When aqueous [Y(NH2O)(H2O)6]²⁺ (distorted dodecahedral, singlet, ligand bound by 1 O on N and 1 amine N; ligand, in any protonation state: hydroxylamine) is calculated with ωB97M-V/SMD//B3LYP-D4 with no outer waters, the q$_{IAO}$(Y) is 1.43 e, the IAO charge on the NH$_2$O ligand is -0.45 e, the mean IAO partial charge on the H₂O ligands is 0.17 e and the most positive H atomic charge (IAO) is 0.435 e.